Calculated properties

We ran ωB97X on tetragonal Na4K2Rb2SeS3 (space group I4mm) (remark: doubtful: it includes the strain energy of another functional's geometry) and found that its RbKNa2Se2–RbKNa2S2 mixing energy (P4mm endmembers as reference) is 4.843 meV per atom.